DFT results

DFT-r2SCAN gives an O atom (bonded to 2 In and 2 Zn; 3.85 Å from the defect) at an O vacancy (charge 0; the missing O was bonded to 3 In and 1 Ga; nearest metals In at 2.2 Å, Ga at 2.2 Å, In at 2.4 Å, In at 2.8 Å and In at 3.0 Å) in InGaZnO4 in a low-density amorphous state at 5.53 g/cm³ (remark: such values missed their lab check; a learned potential made the glass) a nuclear quadrupole coupling constant C_Q of ¹⁷O of -3.55 MHz and a quadrupole asymmetry parameter η of 0.20.
LAK on r2SCAN geometries gives an O atom (bonded to 3 In and 1 Zn; 3.74 Å from the defect) at an O vacancy (charge +2; the missing O was bonded to 2 In and 2 Zn; nearest metals Zn at 2.3 Å, In at 2.6 Å, Zn at 2.8 Å, In at 2.8 Å and Ga at 3.1 Å) in amorphous In-Ga-Zn-O (In:Ga:Zn = 5:1:3) (remark: such values missed their lab check; a learned potential made the glass; includes a lasting rearrangement of the glass) a nuclear quadrupole coupling constant C_Q of ¹⁷O of 1.55 MHz.
LAK on r2SCAN geometries predicts that an O atom (bonded to 1 In and 2 Ga at 1.84 to 2.10 Å) in amorphous In-Ga mixed oxide with a molar In-to-Ga ratio of 1:1 (defect-free, quenched sample 4) (remark: such values missed their lab check; a learned potential made the glass) has a nuclear quadrupole coupling constant C_Q of ¹⁷O of 5.02 MHz.
DFT-r2SCAN gives an O atom (bonded to 3 In and 1 Zn; 2.81 Å from the defect) at an O vacancy holding one H (charge +1; as H on metal; the missing O was bonded to 4 In; nearest metals In at 2.1 Å, In at 2.3 Å, In at 2.3 Å, In at 2.5 Å and Ga at 3.5 Å) in amorphous In-Ga-Zn-O (In:Ga:Zn = 3:1:2) (remark: such values missed their lab check; a learned potential made the glass) a nuclear quadrupole coupling constant C_Q of ¹⁷O of 3.82 MHz and a quadrupole asymmetry parameter η of 0.51.
DFT-r2SCAN predicts that an O atom (bonded to 3 In and 1 Zn; 2.48 Å from the defect) at an O vacancy holding two H (charge 0; as two H on metals; the missing O was bonded to 4 In; nearest metals In at 2.1 Å, In at 2.1 Å, In at 2.3 Å, In at 2.5 Å and In at 3.5 Å) in amorphous In-Zn mixed oxide with a molar In-to-Zn ratio of 1:1 (remark: such values missed their lab check; a learned potential made the glass; includes a lasting rearrangement of the glass) has a nuclear quadrupole coupling constant C_Q of ¹⁷O of 1.63 MHz and a quadrupole asymmetry parameter η of 0.46.
DFT-r2SCAN gives an O atom (bonded to 3 In; to 4 In without the defect; 3.26 Å from the defect) at an O vacancy (charge 0; the missing O was bonded to 3 In; nearest metals In at 1.3 Å, In at 2.2 Å, In at 3.0 Å, Zn at 3.3 Å and In at 3.3 Å) in amorphous In-Ga-Zn-O (In:Ga:Zn = 5:1:6) (remark: such values missed their lab check; a learned potential made the glass; includes a lasting rearrangement of the glass) a nuclear quadrupole coupling constant C_Q of ¹⁷O of 5.64 MHz and a quadrupole asymmetry parameter η of 0.19.
HSE06 on r2SCAN geometries gives an O atom (bonded to 1 In and 2 Ga; 2.85 Å from the defect) at interstitial H (charge -1; as H on metal; nearest metals In at 1.8 Å, Ga at 2.4 Å, In at 2.6 Å, In at 3.2 Å and Zn at 3.4 Å) in amorphous In-Ga-Zn-O (In:Ga:Zn = 2:1:1) (remark: such values missed their lab check; a learned potential made the glass; usually not the lowest form at this charge; includes a lasting rearrangement of the glass) a nuclear quadrupole coupling constant C_Q of ¹⁷O of 6.79 MHz.
DFT-r2SCAN gives an O atom (bonded to 1 Ga and 2 Zn; 2.89 Å from the defect) at interstitial H (charge -1; as a hydroxyl; nearest metals Zn at 2.3 Å, Ga at 2.5 Å, Zn at 2.6 Å, In at 2.8 Å and Zn at 2.9 Å) in amorphous In-Ga-Zn-O (In:Ga:Zn = 4:2:3) (remark: such values missed their lab check; a learned potential made the glass; it may ionize in a larger cell; metals trap two of the electrons, and in HSE06 such forms are almost never as stable as charge +1; includes a lasting rearrangement of the glass; the sign means little, as η is near 1) a nuclear quadrupole coupling constant C_Q of ¹⁷O of 4.39 MHz and a quadrupole asymmetry parameter η of 0.98.
HSE06 on r2SCAN geometries predicts that an O atom (bonded to 2 Ga and 1 Zn; 2.50 Å from the defect) at an O vacancy holding one H (charge -1; as H on metal; the missing O was bonded to 2 Ga and 1 Zn; nearest metals Ga at 1.2 Å, Ga at 1.8 Å, Zn at 2.5 Å, Ga at 3.3 Å and Ga at 3.3 Å) in amorphous Ga-Zn mixed oxide with a molar Ga-to-Zn ratio of 5:1 (remark: such values missed their lab check; a learned potential made the glass; metals trap two of the electrons, and in HSE06 such forms are almost never as stable as charge +1; the sign means little, as η is near 1) has a nuclear quadrupole coupling constant C_Q of ¹⁷O of 5.05 MHz.
HSE06 on r2SCAN geometries gives an O atom (bonded to 1 In and 3 Zn; to 1 In and 4 Zn without the defect; 2.61 Å from the defect) at an O vacancy (charge +2; the missing O was bonded to 1 In and 4 Zn; nearest metals Zn at 2.0 Å, Zn at 2.0 Å, In at 2.3 Å, Zn at 2.8 Å and Zn at 2.9 Å) in amorphous In-Zn mixed oxide with a molar In-to-Zn ratio of 1:3 (remark: such values missed their lab check; a learned potential made the glass) a nuclear quadrupole coupling constant C_Q of ¹⁷O of -2.26 MHz.
r2SCAN with semicore states gives an O atom (bonded to 4 In at 2.12 to 2.27 Å) in amorphous In-Zn oxide (In:Zn = 2:1) (defect-free, quenched sample 2) (remark: such values missed their lab check; a learned potential made the glass) a nuclear quadrupole coupling constant C_Q of ¹⁷O of 1.61 MHz.
DFT-r2SCAN gives an O atom (bonded to 2 In, 1 Ga and 1 Zn at 1.93 to 2.31 Å) in amorphous In-Ga-Zn-O (In:Ga:Zn = 2:2:1) (defect-free, quenched sample 2) (remark: such values missed their lab check; a learned potential made the glass) a nuclear quadrupole coupling constant C_Q of ¹⁷O of -1.74 MHz and a quadrupole asymmetry parameter η of 0.86.